Computed values

compound, space group, system, functional, remark, result
trigonal W₂C (tungsten carbide), "P3̄1m, no. 162", "copper-on-tungsten substitution (Cu_W), chemical potentials bounded by the elemental phases or spontaneous vacancy formation, competing compounds not considered", PBEsol on r2SCAN geometries, not checked against measurements, "solution energy (W-rich, Cu from bulk Cu) 1.28 eV; solution energy (C-rich, Cu from bulk Cu) 1.18 eV"
an extra Ru atom in amorphous MgSiO3, -, "charge +3, Fermi level at mid-gap, mean over cells' lowest sites", PBEsol on r2SCAN geometries, not checked against measurements; a learned potential made the glass, solution energy (against bulk Ru) 5.14 eV; solution energy (against a free Ru atom) -2.63 eV
tetragonal Ta₄N₃ (tantalum nitride), "I4/mmm, no. 139", "nickel-on-tantalum substitution (Ni_Ta), ordered alloy, ground-state site among the inequivalent ones", DFT (r2SCAN), not checked against measurements, solution energy (against bulk Ni and bulk Ta) 1.38 eV
AuAl2, Fm-3m, "C trapped at a vacancy of Al, C next to 4 Al and 1 Au, host Au displaced off the lattice sites, including the vacancy's formation, C taken from CH4 with release of H2, removed Al referred to the pure element", PBEsol on rescaled r2SCAN geometries, not checked against measurements, solution energy (without zero-point energy) 5.09 eV; solution energy (with zero-point energy from r2SCAN) 4.51 eV
excess Al atom dissolved in P-doped SiO2 glass with P:Si of 1:8, -, "q = +2 e, Fermi level in mid-gap, arithmetic mean over the global-minimum sites of the cells", PBEsol on r2SCAN geometries, not checked against measurements; the glass is a bond-switching model; charge or spin leaves the guest in some cells, solution energy (against bulk Al) 1.15 eV; solution energy (against a free Al atom) -2.66 eV
fluorinated silicate glass (SiOF) containing 7 at.% F (Si₃₆F₈O₆₈ cell), -, "one triplet O2 molecule, deepest energy well in a single cell, centered 3.02 Å from the closest atom of the undisturbed matrix, with a closest contact of 3.02 Å between O and F", r2SCAN on r2SCAN+rVV10 geometries, not checked against measurements; the glass is a bond-switching model; the search can miss sites where the gas takes an electron or reacts, "solution energy (from the free gas, negative if bound) -0.10 eV"
an extra Ca atom in organosilicate glass (SiCOH) with one methyl group to each Si, -, "charge +2, Fermi level at mid-gap, mean over cells' lowest sites", PBEsol on r2SCAN geometries, not checked against measurements; the glass is a bond-switching model, solution energy (against bulk Ca) -0.67 eV; solution energy (against a free Ca atom) -2.78 eV
tetragonal TiAlN₂ (titanium aluminum nitride), "I4₁/amd, no. 141", "zinc-on-titanium substitution (Zn_Ti), atomically ordered alloy", DFT (r2SCAN), not checked against measurements, solution energy (against bulk Zn and bulk Ti) 3.33 eV
TiN, Fm-3m, Si on N's site, DFT (r2SCAN), not checked against measurements, solution energy (against bulk Si and N2) 7.08 eV
Ru_i in amorphous Ru₅₀Ti₅₀, -, "atom relaxed after insertion at the largest voids, unweighted mean over sites", DFT (r2SCAN), not checked against measurements; a learned potential made the glass; the glass settled further at some sites, solution energy (against bulk Ru) -0.36 eV
B- and P-doped silica glass with B:P:Si = 3:2:14 (simulated as Si₂₈B₆P₄O₇₅), -, "one HCl molecule, deepest energy well in a single cell, centered 3.12 Å from the closest atom of the undisturbed matrix, with a closest contact of 1.72 Å between H and O", r2SCAN on r2SCAN+rVV10 geometries, "not checked against measurements; the glass is a bond-switching model; for the intact gas, which may also react with the glass", "solution energy (from the free gas, negative if bound) -0.33 eV"
cubic intermetallic Al₃Sc, "Pm3̄m, no. 221", nickel-on-aluminum substitution (Ni_Al), RPBE on r2SCAN geometries, not checked against measurements, solution energy (against bulk Ni and bulk Al) -0.34 eV
cubic Ni₃Si (nickel silicide), "Pm3̄m, no. 221", "H at a vacancy trap on the Si sublattice, H coordination: 3 Ni, incl. E_f(V_Si) vs. elemental Si, H source: H₂ gas", r2SCAN+rVV10 on rescaled r2SCAN geometries, not checked against measurements, solution energy (without zero-point energy) 3.34 eV; solution energy (with zero-point energy from r2SCAN) 3.41 eV
tetragonal intermetallic CuAl₂, "I4/mcm, no. 140", "titanium-on-copper substitution (Ti_Cu), chemical potentials bounded by the elemental phases or spontaneous vacancy formation, competing compounds not considered", PBEsol on r2SCAN geometries, not checked against measurements, "solution energy (Cu-rich, Ti from bulk Ti) 1.22 eV; solution energy (Al-rich, Ti from bulk Ti) 0.70 eV"
interstitial Ga solute atom in hydrogenated amorphous silicon carbonitride SiCN:H (39% H), -, "q = +1 e, Fermi level in mid-gap, arithmetic mean over the global-minimum sites of the cells", PBEsol on r2SCAN geometries, not checked against measurements; the glass is a bond-switching model; the glass settled further in some cells, solution energy (against bulk Ga) 1.44 eV; solution energy (against a free Ga atom) -1.62 eV
cubic NbC (niobium carbide), "Fm3̄m, no. 225", interstitial molybdenum (Moᵢ), RPBE on r2SCAN geometries, not checked against measurements; the ideal crystal is unstable in this method, solution energy (against bulk Mo) 9.08 eV
"interstitial ruthenium impurity in amorphous hydrogenated silicon-rich nitride (SiN:H, 13% H)", -, "q = +1 e, Fermi level in mid-gap, arithmetic mean over the global-minimum sites of the cells", HSE06 on r2SCAN geometries, not checked against measurements; the glass is a bond-switching model, solution energy (against a free Ru atom) -4.10 eV
Si_i in amorphous Ta₂N, -, "atom relaxed after insertion at the largest voids, unweighted mean over sites", RPBE on r2SCAN geometries, not checked against measurements; a learned potential made the glass; the glass settled further at some sites, solution energy (against bulk Si) -0.36 eV
amorphous Nb2O5, -, "one Ar atom, at one cell's lowest site, centred 2.89 Å from the nearest atom of the undisturbed glass, closest contact Ar to O 2.95 Å", r2SCAN+rVV10, not checked against measurements; a learned potential made the glass, "solution energy (from the free gas, negative if bound) -0.18 eV; zero-point correction to the solution energy 0.02 eV"
hexagonal Ti, "P6₃/mmc, no. 194", cobalt at a substitutional site (Co_Ti), RPBE on r2SCAN geometries, not checked against measurements, solution energy (against bulk Co) 0.29 eV
amorphous phase of HfSiO₄, -, "one Ar atom, deepest energy well in a single cell, centered 3.01 Å from the closest atom of the undisturbed matrix, with a closest contact of 3.07 Å between Ar and O", PBE0-D3(BJ) on r2SCAN+rVV10 geometries, not checked against measurements; a learned potential made the glass, "solution energy (from the free gas, negative if bound) -0.19 eV"
Ir_i in amorphous Ti₃₇Al₂₇C₃₆, -, "atom relaxed after insertion at the largest voids, unweighted mean over sites", RPBE on r2SCAN geometries, not checked against measurements; a learned potential made the glass, solution energy (against bulk Ir) -1.36 eV
Zn_i in amorphous Si₃N₄, -, "q = 0, average of the lowest-energy sites of the cells", HSE06 on r2SCAN geometries, not checked against measurements; a learned potential made the glass; the guest binds to a flaw of the glass in some cells, solution energy (against a free Zn atom) -0.45 eV
cubic Rh, "Fm3̄m, no. 225", "I–vacancy complex, relative to the vacancy-free host, I adjacent to 12 Rh, HI as I source and H₂ as by-product", r2SCAN+rVV10 on rescaled r2SCAN geometries, not checked against measurements, solution energy (without zero-point energy) 2.32 eV; solution energy (with zero-point energy from r2SCAN) 2.33 eV